formula	space group	case	method	remark	result
amorphous indium gallium zinc oxide with an atomic ratio of In:Ga:Zn = 1:3:2	-	O atom (bonded to 1 In and 2 Ga; 3.00 Å from the defect) at an O vacancy (charge 0; the missing O was bonded to 2 Ga and 1 Zn; nearest metals Ga at 1.5 Å, Ga at 1.6 Å, Zn at 1.9 Å, Ga at 3.5 Å and Zn at 3.5 Å)	HSE06 on r²SCAN geometries	such values missed their lab check; a learned potential made the glass	¹⁷O quadrupolar coupling constant C_Q 5.85 MHz
ordered AlSb0.125As0.875	F-43m	substitutional Co on the Al site (CoAl), ordered alloy, 16e, local environment 3As+1Sb, average bond 2.49 Å	r2SCAN	-	nearest-neighbour Co–As distance, charge state 0 2.36 Å; off-center distance of the Co dopant, charge state 0 0.06 Å; nearest-neighbour Co–As distance, charge state -1 2.39 Å; off-center distance of the Co dopant, charge state -1 0.03 Å
wurtzite AlN with Ca on 16.7% of the cation sites and Zr on 16.7% of the cation sites	-	(0001) film at -2% biaxial strain, one quasi-random Al32Ca8Zr8N48 cell, uniform polarization reversal through the layered hexagonal structure	HSE06 on r²SCAN+rVV10 geometries	-	calculated bandgap energy (at the transition state) 2.43 eV
cubic Sc2O3	Ia-3	Ag on Sc's site, on the 8a site with 6 O neighbours at a mean 2.12 Å	DD-RSH-CAM	-	nearest-neighbour Ag–O distance, charge state +2 2.00 Å; off-center distance of the Ag dopant, charge state +2 0.00 Å; nearest-neighbour Ag–O distance, charge state +1 2.01 Å; off-center distance of the Ag dopant, charge state +1 0.00 Å; nearest-neighbour Ag–O distance, charge state 0 2.17 Å; off-center distance of the Ag dopant, charge state 0 0.00 Å
ordered Hf0.5Zr0.5O2	Pc	H–W complex (H_{i}–W_{Hf}), net magnetization 1 μB (q = +2), 2 μB (q = +1), metastable geometry for q = +1	HSE06	the pair isn't bound at some charges	mass-weighted structural difference ΔQ = (Σ m_i ΔR_i²)^½ between charge states +2 and +1 1.60 amu^½ Å; maximum displacement of any atom between the q = +2 and q = +1 geometries 0.12 Å
amorphous oxide of In and Zn in the atomic ratio 1:2	-	In atom (bonded to 5 O and 1 H; to 5 O without the defect; 2.24 Å from the defect) at interstitial H (charge -1; as H on metal; nearest metals In at 1.9 Å, Zn at 2.0 Å, In at 2.2 Å, In at 3.2 Å and In at 3.2 Å)	HSE06 on r²SCAN geometries	such values missed their lab check, which had only other elements; a learned potential made the glass; usually not the lowest form at this charge	C_Q(¹¹⁵In) -243 MHz
N dangling bond (backed by two Si) with added H near the interface of Si3N4 on the polar faces of Al0.25Ga0.75N	-	interface 2, Al0.25Ga0.75N (000-1) (N face)/amorphous Si3N4, d = 3.4 Å into the Si3N4	HSE06	one site in one model; the defect moves or rebonds away from this site; its rebonding leaves an atom further out short of a bond; a lower structure may be missing; a form with H as a separate proton is probably lower; not checked against measurements	energy cost of removing the bound H as a free atom with the Fermi energy at the valence band edge E_v of Al0.25Ga0.75N 2.96 eV
N on O's site near the interface of amorphous SiO2 on amorphous InGaZnO4	-	6.5 Å into the amorphous InGaZnO4 from interface 1	r2SCAN	one site in one model; the glass itself may hold the carrier; includes a wider rearrangement of the stack; an unsure charge correction; the same calculation in HSE06 missed its lab check	trap energy E_T − E_V for the +4/-1 transition, with respect to the a-InGaZnO4 valence band 1.28 eV
reaction TaCp2* → Ta(cyclo[CCHCHCHCH])(Cp)* + H* on N-terminated ε-TaN(10-11)	-	-	harmonic transition-state theory on optB88-vdW//rev-vdW-DF2	the same calculation in rev-vdW-DF2 missed its lab check on barriers; an adsorbate's ring lies on the surface, and has nearly left its metal; the barrier may be too low, as DFT didn't follow the whole path; the barrier may be far too high, as the path may not begin at the reactant's lowest pose	common logarithm of the rate constant of the back reaction in s⁻¹ per site, at 300 °C and unit coverages -2.1
isolated Ag adatom at the B-type step (triangular microfacet) on Zr(0001)	-	-	PBEsol	the same calculation in r2SCAN+rVV10 missed its lab check on barriers	upper-terrace diffusion barrier (hopping) 0.040 eV; step-edge diffusion barrier (hopping along the step's foot) 0.260 eV; E_a for step descent by hopping (initial state at the upper step edge) 0.669 eV; excess energy of the hop-down transition state over the terrace-hop transition state 0.707 eV; step-descent barrier by exchange, from the upper step edge 0.368 eV; ES barrier for descent by exchange, E_saddle(step) − E_saddle(terrace) 0.406 eV
SiO2/4H-SiC(1-100)	-	C atom (bonded to 4 Si at 1.86 to 1.90 Å; 2.3 Å from the defect's centre; 3.7 Å into the 4H-SiC from the interface) at interstitial H (charge -1; 5.5 Å into the 4H-SiC from the interface) in a stack	HSE06 ΔSCF	atoms' shifts narrowly missed their lab check; one small model of the interface	C 1s core-level shift relative to the same atom in the defect-free structure -0.75 eV
amorphous oxide of In and Zn in the atomic ratio 1:1	-	O atom (bonded to 2 In and 2 Zn; 3.19 Å from the defect) at an O vacancy holding one H (charge +1; as H on metal; the missing O was bonded to 1 In and 3 Zn; nearest metals Zn at 2.0 Å, In at 2.2 Å, Zn at 2.3 Å, In at 3.0 Å and Zn at 3.1 Å)	LAK on r²SCAN geometries	such values missed their lab check; a learned potential made the glass; includes a lasting rearrangement of the glass	¹⁷O quadrupolar coupling constant C_Q 2.14 MHz
elementary step CO* → C* + O* on a CoSi(100) slab exposing both Co and Si and precovered with 3.4 CO/nm²	-	in-plane cell area 1.17 nm²	rev-vdW-DF2	-	length of the breaking C-O bond in the transition state 1.87 Å; rigid-slab imaginary frequency at the first-order saddle point, given as a positive number 380 cm⁻¹; net QTAIM charge on the adsorbate in the transition state -1.78 e; ZPE difference between transition state and initial state -0.07 eV
hydroxylated monoclinic ZrO2(-111), with 4.5 bridging OH per nm²	-	reaction O-H* + AlMe2(OiPr) → O-AlMe(OiPr)* + CH4 (first ligand exchange), 1.33 nm² cell	r²SCAN+rVV10	not checked against measurements; includes a rearrangement of the surface	energy change on reactant adsorption (adsorbed minus separated) -3.21 eV
Si-I	-	N–Au complex (NSi–AuSi), total magnetization (μB): 2 for q = 0, 1 for q = -1	DD-r²SCAN	the spin is unsure; from an extrapolated curve; such barriers missed their lab check, and real ones can be far lower	electron capture barrier E_b (classical, CCD, initial charge state q = 0) 0.15 eV; classical hole capture barrier at charge -1 from the configuration coordinate diagram 0.56 eV
3-atom Sn cluster on bare C54-TiSi2(001)	-	adsorbed without reacting with the surface	PBEsol	the same calculation in r2SCAN+rVV10 missed its lab check; rests on an intact structure that is metastable against reacting with the surface; the thin slab distorts; the surface is metastable, as it has a lower form	relative energy of the upright or heaped isomer with respect to the flat-lying isomer 2.33 eV